DFT results

Q: What does HSE06 give for tetragonal GaFrH₄ (P4₂/nmc)?
A: The theoretical E_g^dir is 5.75 eV, the theoretical electronic band gap E_g with SOC included is 5.70 eV and the theoretical min. direct gap (incl. SOC) is 5.72 eV.

Q: What does r2SCAN+rVV10 give for monoclinic Ca₃SbP (Cm)?
A: The theoretical E_g^dir is 1.23 eV and the theoretical electronic band gap E_g with SOC included is 1.10 eV.

Task: estimate the r²SCAN result for Hg2SnF8 (C2/m).
Answer: theoretical E_g^dir 2.51 eV and theoretical electronic band gap E_g with SOC included 1.99 eV

Task: estimate the r²SCAN result for trigonal NiLaIO₆ (P312).
Answer: theoretical E_g^dir 2.43 eV and theoretical electronic band gap E_g with SOC included 2.37 eV